PBEsol run on half-Heusler YPdBi finished: longitudinal wave speed cL in a polycrystal = 3.947 km/s, transverse wave speed cT in a polycrystalline solid = 2.127 km/s, ΘD (elastic) = 244.1 K
PBEsol run on ordered Sc0.6In0.4N (C2/m), uniaxially strained by +1% along [001], zero transverse strain (remark: doubtful: the differences between the cells may be largely numerical noise or rounding) finished: electron band mass = 0.50 m0
PW91 run on LiPbLaHf3O9 (P3m1) finished: calculated energy gap = 3.5 eV
r2SCAN run on wurtzite BeSe (P63mc), +3% biaxial strain in the (0001) plane, other dimensions held finished: E_strained − E_unstrained = 17.97 meV per atom, avg. in-plane stress (+ = tension) = 5.431 GPa
PBEsol run on ordered Cd0.75Zn0.25Se (Pm) finished: lattice parameter a = 6.914 angstrom, cell length b = 4.212 angstrom, lattice parameter c = 7.330 angstrom, crystallographic density Dx = 5.589 g/cc, mean nearest-neighbour distance = 2.541 angstrom, β (conventional cell) = 90.06 deg
LDA run on InGaAlSb3 (Cm) finished: formation energy per atom = -0.1 eV/atom
PET-OMAD-S (machine-learned potential) run on IrPt2PdSi4 (Pm) finished: lowest Γ-point phonon frequency excluding acoustic modes (imaginary reported as negative) = 56.61 cm^-1
r2SCAN run on GeSc2Se2Te2 (I-4m2), uniaxial strain ∥ [100]: +1.5% finished: lattice parameter c = 11.56 angstrom, crystallographic density Dx = 5.076 g/cc, mean nearest-neighbour distance = 2.793 angstrom, shortest bond length from Se to its first coordination sphere = 2.737 angstrom, longest Se bond length in the first coordination shell = 2.882 angstrom, average transverse strain = -0.186 %